Computed values

[PBEsol+D3(BJ)] NaAgC2 (110) surface (#123), t_film = 7.9 Å (remark: doubtful: it includes the strain energy of another functional's geometry): surface energy σ = 0.36 J m-2
[PET-OMAD-S (machine-learned potential)] In5N2P2Sb (100) surface (#119), t_film = 3.9 Å: surface energy σ = 0.48 J m-2
[r2SCAN+D3(BJ)] VSn2Se6 (#162), nanosheet, number of layers: 1: formation enthalpy = -0.40 eV per atom
[WC] InAl2AsSb2 (#44): mean atomic volume = 29.1 Å³/atom
[TM] Y3Ir (100) surface (#62), t_film = 7.2 Å: density of states N(E) averaged over approximately EF ± 0.2 eV = 1.394 states/eV per atom
[optB88-vdW] BaPt3Cu2 (#191), neutral hydrogen interstitial defect, 36-atom simulation cell: density of states N(E) averaged over approximately EF ± 0.4 eV = 0.510 states/eV per atom
[rMS-RPBEl] In2PSb (110) surface (#122), t_film = 4.4 Å (remark: doubtful: it includes the strain energy of another functional's geometry): surface energy σ = 0.31 J m-2
[SevenNet-l3i5 (machine-learned potential)] Ru4RhAl5 (#83) (remark: without LO-TO splitting): ω_max(Γ) = 343 cm⁻¹
[PBEsol] RbHgTlCl6 (11-20) surface (#149), t_film = 13.6 Å: mean nearest-neighbour (NN) spacing = 2.522 Å, extent of the slab's atomic coordinates along the surface normal = 13.35 Å, separation of the closest pair of atoms = 2.298 Å
[r2SCAN] Mg4La2PtAg (#38), neutral lanthanum vacancy (next to 3 Ag and 10 Mg), 32-atom cell, μi = μi(pure element): E_f = 2.02 eV
[r2SCAN+D3(BJ)] Ca2CdI6 (P-31m), sheet, 1 layer: directional harmonic mean hole mass ⟨1/mh*⟩⁻¹ = 0.899 mₑ
[HSE06] Rb2MnF5 (#123), neutral manganese vacancy, 32-atom simulation cell: calculated largest Eg near the Fermi energy = 2.165 eV, calculated E_gap (HOMO-LUMO) = 0.209 eV, total magnetization of the cell = 1 μ_B, maximum local spin moment = 3.424 μ_B
[PBEsol] Zn2SnGeP4 (#82), copper on the zinc site (site 2 of 2), 25% Cu substitution: calculated largest Eg near the Fermi energy = 0.782 eV, calculated E_gap (HOMO-LUMO) = 0.000 eV
[PBEsol] MnRuBiP3 (#6): mean atomic volume = 15.8 Å³/atom
[r2SCAN] PdPtGe (#157), neutral palladium vacancy, 27-atom cell, μi = μi(pure element): E_f = 0.86 eV
[LDA] In4GaNAs4 (100) surface (#82), t_film = 9.1 Å (remark: doubtful: it includes the strain energy of another functional's geometry): surface energy σ = 0.96 J m-2
[r2SCAN] ZrTi2Sn2Se10, neutral titanium vacancy in a sheet, 30-atom simulation cell: calculated E_gap (HOMO-LUMO) = 0.000 eV
[r2SCAN] CaMg2Cu2, thin film exposing the (010) face, thickness: approx. 9 Å, indexing: ordered cell, substitution: Cd for outermost Mg: vacuum work function = 3.38 eV
[LDA+U] YbMnSb2 (P4/nmm), neutral Mn-on-Sb antisite (4-fold site), 32-atom cell (remark: doubtful; 4f moments left out): total magnetization of the cell = 3.655 μ_B, maximum local spin moment = 4.232 μ_B
[PBEsol] Y2HfO5 (Cmcm), (001) surface, 10.8 Å film: E_vac − E_CBM = 1.29 eV
[r2SCAN] MnB (Cmcm), C substituting for B, 8.33% C: density of states N(E) averaged over approximately EF ± 0.4 eV = 0.356 states/eV per atom, spin polarisation in the vicinity of the Fermi level = 2.36 %, total magnetization of the cell = 23.71 μ_B, maximum local spin moment = 2.163 μ_B
[HSE06+D3(BJ)] In2GaSe3 (#12), neutral indium vacancy (next to 1 In and 3 Se), 36-atom simulation cell: calculated E_gap (HOMO-LUMO) = 0.846 eV, total magnetization of the cell = 1 μ_B, maximum local spin moment = 0.445 μ_B
[optB88-vdW] NiAgCu2Al6 (Cm), neutral Al vacancy (site 5 of 6), 30-atom cell: density of states N(E) averaged over approximately EF ± 0.4 eV = 0.227 states/eV per atom
[HSE06] Ga3Al2P3Sb2 (#8), germanium on the phosphorus site (site 2 of 2), 1/9 substitution (remark: doubtful): energy of substitution = 1.75 eV